Simulation summary

Within RPBE at r2SCAN's lattice, Be on Ga's site next to a vacancy of O in β-Ga2O3 (C2/m) (charge -1, at a 6-fold site of Ga and a 3-fold site of O, C1 but nearly Cs symmetry) is found to have a mean Be–O distance (defect Be to 3 O neighbours) of 1.591 Å.